Simulation summary

CaF2(111)/CaWO4(112) stack
functional: r2SCAN+rVV10 with HSE06 band edges
band offset VBM(film) − VBM(substrate): -1.05 eV
band offset CBM(film) − CBM(substrate): 2.86 eV

R-3 BaSnF6(01-12) on Fm-3m ZrO2(110)
functional: r2SCAN+rVV10 with HSE06 band edges
band offset VBM(film) − VBM(substrate): -3.65 eV
band offset CBM(film) − CBM(substrate): -0.898 eV